Within DFT-r2SCAN, KLiZnTe2 in P3m1 (remark: doubtful) is found to have a mean electronic relative permittivity of 5.470 and a long-wavelength refractive index (mean over directions) of 2.339.